formula & space group & system & theory & remark & result \\
\hline
rhombohedral KB$_{2}$AsO$_{6}$ & R-3, no. 148 & - & SevenNet-0 (machine-learned potential) & - & mean atomic volume 12.0 Å^3/atom \\
Cd2SeTe & Cm & on the lattice of Sn2SeTe & DFT-HSE06 & - & theoretical E$_{g}$ (direct) 1.433 eV \\
tetragonal Li$_{2}$CP$_{2}$ & I4/mmm, no. 139 & - & DFT-PBEsol & doubtful & hole effective mass (harmonic mean over directions) 0.290 mₑ \\
trigonal Ru$_{3}$PtNi$_{2}$ & P3m1, no. 156 & - & DFT (LDA) & - & theoretical band gap 0.00 eV \\